AMSET (r2SCAN's bands fitted to HSE06's, with spin-orbit coupling) gives cubic SnBaO3 an AMSET-calculated electron mobility μe at 300 K of 185 cm²/(V s), an AMSET power factor at 300 K and optimal electron doping of 2.9 μW/(cm K²), a thermoelectric power from AMSET for 10¹⁹ electrons/cm³ at 300 K of -95 μV/K, a maximum figure of merit zT under electron doping at 300 K using an assumed lattice thermal conductivity of 0.08, an AMSET electron mobility along the second-best axis at 300 K of 185 cm²/(V s) and a Fröhlich scattering rate for electrons in the pristine material at 300 K of 44.5 per ps. As measured, it has an electron mobility of 150 cm²/(V s) (n-type).
AMSET without the carriers' screening of phonons (r2SCAN's bands fitted to HSE06's, with spin-orbit coupling) gives In6Cd4Sb12Te in I-43m (temperature: 300, bands: hse06, carriers: electrons, doping: 19) an AMSET-calculated electron mobility μe at 300 K of 104 cm²/(V s), an AMSET electron mobility along the second-best axis at 300 K of 104 cm²/(V s), a polar optical phonon (POP) fraction of intrinsic electron scattering at 300 K of 82 %, a Fröhlich scattering rate for electrons in the pristine material at 300 K of 14.2 per ps, an electron mobility at n = 10¹⁹ cm⁻³ and 300 K (AMSET) of 59 cm²/(V s) and an n-type electrical conductivity from AMSET at a carrier density of 10¹⁹ cm⁻³ and T = 300 K of 94 S/cm.
AMSET without the carriers' screening of phonons (r2SCAN's bands fitted to HSE06's, with spin-orbit coupling) gives Hg3Sr3Sb4 in I-43d (temperature: 300, bands: hse06, carriers: electrons, doping: 19) an AMSET-calculated electron mobility μe at 300 K of 657 cm²/(V s), an AMSET electron mobility along the second-best axis at 300 K of 657 cm²/(V s), a polar optical phonon (POP) fraction of intrinsic electron scattering at 300 K of 98 %, a Fröhlich scattering rate for electrons in the pristine material at 300 K of 16.3 per ps, an electron mobility at n = 10¹⁹ cm⁻³ and 300 K (AMSET) of 546 cm²/(V s) and an n-type electrical conductivity from AMSET at a carrier density of 10¹⁹ cm⁻³ and T = 300 K of 875 S/cm.